Computed values

DFT-r2SCAN run on As1 Ga2 Ge2 (105) (space group I4_1/amd, #141) finished: surface formation energy = 0.72 J m-2